Computed values

r2SCAN predicts that Ni9In5 [P-6m2] has a net magnetic moment μ of 0.00 μ_B/atom.

HSE06 predicts that Li2BeB2O5 [C2] has a net magnetic moment μ of 0.00 μ_B/atom.

r2SCAN predicts that the Sc-Re-Os compound ScReOs [#63] has a net magnetic moment μ of 0.00 μ_B/atom.

r2SCAN gives Li$_{3}$RhCd$_{3}$Ge (lithium rhodium cadmium germanide) [#25] a net magnetic moment μ of 0.00 μ_B/atom.

r2SCAN+rVV10 gives RbBiAl$_{2}$O$_{6}$ (rubidium bismuth aluminum oxide) [#149] a net magnetic moment μ of 0.00 μ_B/atom.

r2SCAN0 gives orthorhombic sodium perchlorate [#63] a net magnetic moment μ of 0.00 μ_B/atom.

PBE predicts that half-Heusler HoPtSb (remark: 4f moments left out) has a net magnetic moment μ of 0.00 μ_B/atom.

r2SCAN+D3 predicts that (C$_{2}$HN$_{3}$Cl$_{2}$)(Cl$_{2}$) [#2] has a net magnetic moment μ of 0.00 μ_B/atom.

HSE06+D3 gives bismuth chloride (BiCl$_{3}$) [#148] a net magnetic moment μ of 0.00 μ_B/atom.

PBE gives Mo3Ni6Cu [Pmmm] a net magnetic moment μ of 0.00 μ_B/atom.

r2SCAN gives D03 V$_{3}$Al a net magnetic moment μ of 0.00 μ_B/atom.

HSE06 gives CaBe$_{2}$O$_{3}$ (calcium beryllium oxide) [#36] a net magnetic moment μ of 0.00 μ_B/atom.

r2SCAN predicts that PdPb7Bi2 [I-4] has a net magnetic moment μ of 0.00 μ_B/atom.

optB86b-vdW predicts that KAuSe2 [P4/mbm] has a net magnetic moment μ of 0.00 μ_B/atom.

PBE gives lithium trifluoroberyllate (LiBeF$_{3}$) [#72] a net magnetic moment μ of 0.00 μ_B/atom.

PBE gives TiRe2 [I4/mmm] a net magnetic moment μ of 0.00 μ_B/atom.